DFT results

Calculations on W replacing Zn in zincblende zinc telluride with DD-RSH-CAM yield a shortest W–Te bond length, q = -1 of 2.71 Å, a distance of the W atom from the lattice site, charge -1 of 0.08 Å, a shortest W–Zn bond length, q = -2 of 2.65 Å and a distance of the W atom from the lattice site, charge -2 of 2.64 Å.

With r2SCAN+rVV10, we obtain for W in an interstitial position in trigonal tellurium a shortest W–Te bond length, q = +3 of 2.59 Å, a shortest W–Te bond length, q = +1 of 2.62 Å and a shortest W–Te bond length, q = -1 of 2.56 Å.